HISS predicts that oxygen vacancy with incorporated hydrogen near the interface between amorphous HfO$_2$ and the amorphous In$_3$GaZn$_2$O$_8$ beneath it (5.1 Å into the amorphous HfO2 from interface 1) (remark: one site in one model; the passivant doesn't stay bonded at the defect; the same calculation in HSE06 missed its lab check) has a +3/+1 CTL referenced to the VBM of amorphous In$_3$GaZn$_2$O$_8$ of 2.98 eV.
TASK gives substitutional W on an In site with added H near the amorphous Al$_2$O$_3$/amorphous In$_3$GaZn$_2$O$_8$ interface (2.5 Å into the amorphous In3GaZn2O8 from interface 1) (remark: one site in one model; one charge is only metastable; the glass itself may hold the carrier; includes a wider rearrangement of the stack; the same calculation in HSE06 missed its lab check) a +2/+1 CTL referenced to the VBM of amorphous In$_3$GaZn$_2$O$_8$ of 2.33 eV.